Calculated properties

## Ga3 Ir1 Se3 (space group Pmn2_1)
r2SCAN+rVV10 results
bulk modulus B: 89 GPa

## B2 C1 Ti1 V2 (space group Cmmm)
DFT-r2SCAN results
atomic volume: 9.5 Å³ per atom